A neutral Ge atom on Ga's site in GaN(000$\bar{1}$) surface with hydrogen adatoms (H coverage of 3/4 monolayer, surface supercell of 1.05 nm²) was studied in r2SCAN+rVV10 (remark: this method missed its lab check; the polar slab has an unscreened field), where its segregation energy from the sixth atomic layer to the fourth atomic layer (negative if favourable) equals -0.02 eV.